| formula | symmetry | theory | formation energy [eV per atom] |
|---|---|---|---|
| Sc5GaN6 | C2/m | r²SCAN | -1.85 |